When Pr10Si6O20(CN2)N4 (#1) is calculated with r2SCAN meta-GGA, the mean atomic volume is 14 Å³/atom. When IrTeCl (P63mc) is calculated with r²SCAN+D4, the mean atomic volume is 24 Å³/atom.